With PBEsol, we obtain for Zn_Fe in NbFeNiGa (I-4m2) (1 in 8) a substitution energy of 0.8 eV.

Calculations on S_P in YFe2GeP (I4mm) (1 in 5) with LDA (remark: doubtful: it includes the strain energy of another functional's geometry) yield a substitution energy of 0.1 eV.

Calculations on Pt substituting for Rh in HfRh4Zn2Al (P4/mmm) (1 in 16) with BEEF-vdW yield a substitution energy of -0.1 eV.

Calculations on Na_Ag in AgAuGa2Se4 (I-4) (1 in 5) with TM (remark: doubtful: it includes the strain energy of another functional's geometry) yield a substitution energy of -1.8 eV.

With r2SCAN, we obtain for Ru_Zr in Al4Zr2C5 (R-3m) (1 in 8) a substitution energy of 4.2 eV.

With PBEsol, we obtain for Bi_Te in manganese(II) telluride (I-4m2) (1 in 16) a substitution energy of 2.0 eV.

Calculations on Ti_Sn (site 1 of 2) in tin(IV) sulfide (R-3m) (1 in 12) with PET-OMAD-S (machine-learned potential) (remark: doubtful: it includes the strain energy of another functional's geometry) yield a substitution energy of -2.2 eV.

With PBEsol, we obtain for Na substituting for Ca in CaLa2Se4 (P2/m) (1 in 4) a substitution energy of 2.8 eV.

Calculations on Fe substituting for Co in VCo3 (Pm-3m) (1 in 24) with PBEsol yield a substitution energy of 0.2 eV.

Calculations on Sn_Ag in chalcopyrite silver aluminium sulfide (1 in 8) with r2SCAN yield a substitution energy of 2.5 eV.

Calculations on Sb_Ge in Zr5TaGe4 (P4/m) (1 in 12) with optB88-vdW (remark: doubtful: it includes the strain energy of another functional's geometry) yield a substitution energy of 0.8 eV.

Calculations on Sr substituting for Ba in BaZrO3 (I4/mcm) (1 in 8) with vdW-DF3-opt1 (remark: doubtful: it includes the strain energy of another functional's geometry) yield a substitution energy of 0.2 eV.